First-principles data

In the lab, unstrained Li2ZnGeS4 (β, monoclinic, Pc) shows a band gap of 3.49 eV. Within HSE, tetragonal Li₂ZnGeS₄ [I4̄2m, tetragonal] (on the lattice of Li2ZnGeSe4) is found to have a computed min. direct gap of 2.869 eV.

rhombohedral PbCd₅S₆ [R3, rhombohedral] was studied in M05-2X, where its computed min. direct gap equals 4.606 eV.

monoclinic SbTe₅ [P2/m, monoclinic] (+1% biaxial strain in the (001) plane) was studied in HSEsol, where its E_strained − E_unstrained equals 0.619 meV atom⁻¹ and its half-trace of the in-plane stress tensor (compression negative) equals 0.350 GPa.

Within PET-MAD-S 1.6 (machine-learned potential), orthorhombic ZrRhPtAu [Pmmm, orthorhombic] (remark: without LO-TO splitting) is found to have a highest optical phonon frequency at Γ of 186 cm-1.

tetragonal ZrOTe [P4/nmm, tetragonal] was studied in SCAN+rVV10, where its computed min. direct gap equals 1.148 eV.

Within GGA-PBEsol, rhombohedral BaV₂As₂O₁₁ [R3̄m, rhombohedral] is found to have a mean atomic volume of 14.0 Å³ per atom.

Measurements on SiS2 (Ibam) find a formation enthalpy of -250.6 kJ/mol, or -0.8658 eV/atom (298 K). orthorhombic silicon disulfide [Ibam, orthorhombic] was studied in r2SCAN+D4, where its formation energy per atom equals -0.82 eV/atom.

Sr2SnSe3 [P-3m1] was studied in vdW-DF-cx, where its wavenumber of the lowest-lying optical phonon at the Brillouin zone centre (negative if imaginary) equals 52.18 cm-1.

Within RPA@r2SCAN, tetragonal zinc orthostannate (Zn₂SnO₄) [I4̄2m, tetragonal] is found to have a formation energy per atom of -1.59 eV/atom.

Within HSE06+BSE, NaLiS [P4/nmm] is found to have a BSE refractive index at 589 nm of 2.253.

trigonal HfSnSe₃Te [P3m1, trigonal] was studied in optB88-vdW, where its mean atomic volume equals 28.2 Å³ per atom.

When unstrained AgF (Fm-3m) is measured, the density is 7.076 g/cm³ (293 K). Within r²SCAN, AgF [P63/mmc] (-2.4% biaxial strain in the (0001) plane) is found to have an a-axis lattice constant of 3.079 Å, a cell length c of 6.738 Å, a mass density of 7.617 g/cc, an average nearest-neighbor distance of 2.449 Å, a shortest center-to-vertex distance in the F coordination polyhedron of 2.449 Å and a d_max from F to its first coordination shell of 2.449 Å.

Within Stillinger-Weber (force field), tetragonal CdHgZn₂Te₄ [P4̄2m, tetragonal] is found to have a G_Hill of 18.29 GPa, a VRH Young's modulus of 48.63 GPa, a c11 of 67.94 GPa, a c12 of 40.70 GPa, a c13 of 36.32 GPa and a c33 of 64.98 GPa.

tetragonal La₃O₄Br [P4/mmm, tetragonal] was studied in AM05, where its computed energy band gap equals 2.98 eV.

Cd2Sb2O7 [C2/m] was studied in GGA-PBEsol, where its speed of sound (shear waves, polycrystal) equals 2.038 km/s and its θ_D from elastic constants equals 273.7 K.

cubic TiRuRhGe [F4̄3m, cubic] (on the lattice of MnRuRhGe) was studied in GGA-PBEsol, where its wavenumber of the lowest-lying optical phonon at the Brillouin zone centre (negative if imaginary) equals 136.6 cm-1.

monoclinic InGa₂AlN₂As₂ [Pm, monoclinic] (at 6 GPa) was studied in r²SCAN, where its mean atomic volume equals 16.4 Å³ per atom.

Within HSE, tetragonal TiWZn₄ [P4/mmm, tetragonal] is found to have a computed energy band gap of 0.00 eV.

Within vdW-DF3-opt2, trigonal Li₂BaCaSb₂ [P3̄m1, trigonal] is found to have a mean atomic volume of 27.3 Å³ per atom.

K4TeSe [P4/mmm] was studied in PET-OMAD-S (machine-learned potential), where its formation energy per atom equals -1.04 eV/atom.

tetragonal V₂MoRu [P4/mmm, tetragonal] (on the lattice of Nb2MoRu) was studied in LAK, where its density of states within about 0.2 eV of the Fermi energy equals 0.448 states/eV per atom and its average Fermi velocity equals 3.802 10⁵ m/s.

tetragonal CaNiSi₃ [I4mm, tetragonal] was studied in SevenNet-0 (machine-learned potential), where its mean atomic volume equals 16.3 Å³ per atom.

Within HSE06+D3(BJ), triclinic Cd₂N₂SeS₅ [P1, triclinic] is found to have a computed energy band gap of 0.00 eV.

Within r2SCAN+SOC, monoclinic Sr₂Ag₃Al [Cm, monoclinic] (on the lattice of Sr2Zn3Al) is found to have a density of states within about 0.2 eV of the Fermi energy of 0.563 states/eV per atom.

orthorhombic In₂Ga₂AlAs₅ [Imm2, orthorhombic] was studied in r²SCAN, where its formation energy per atom equals -0.45 eV/atom.

Within LMBJ, monoclinic sodium lanthanum titanate (NaLaTi₂O₆) [C2/m, monoclinic] is found to have a computed min. direct gap of 4.969 eV.

Within GGA-PBEsol, KLi2Sb [Pmmn] (remark: doubtful) is found to have an ε_s of 11.5.

RbK2LaI6 [R3] was studied in MS0, where its mean atomic volume equals 52.2 Å³ per atom.

Within GW (G0W0 from r2SCAN), tetragonal BeHg₃S₄ [I4̄2m, tetragonal] (-1% biaxial strain in the (001) plane) is found to have a computed energy band gap of 1.32 eV.

Within GGA-PBEsol, Nb3Co [Pm-3n] (on the lattice of Nb3Rh) is found to have a density of states within about 0.2 eV of the Fermi energy of 0.910 states/eV per atom and a maximum site-projected spin moment of 0.000 μ_B.

cubic ScRhZn₄ [F4̄3m, cubic] (-1.2% uniaxial strain along [001]) was studied in sX-LDA, where its computed energy band gap equals 0.19 eV.

Experiment gives ZnSe (P63mc) a band gap of 2.8 eV (wurtzite). Within DD-RSH-CAM, wurtzite ZnSe [P63mc] is found to have a computed energy band gap of 3.01 eV.